Calculated properties

coesite (SiO2), +0.75% biaxial strain parallel to (001) by non-SCC DFTB (tight binding) -> elastic strain energy 0.708 meV atom⁻¹, mean in-plane stress σ∥ (positive = tensile) 1.398 GPa